Calculated properties

* ordered Ba0.125Sr0.875AcGaTiO6 (F-43m), gap: own, wavelength: 266, thickness: 500: r2SCAN with independent particles and PBE0's gap, at 266 nm refractive index at 266 nm (for photon energies below the direct gap) 2.27, birefringence at 266 nm (if below the direct band gap) 0.000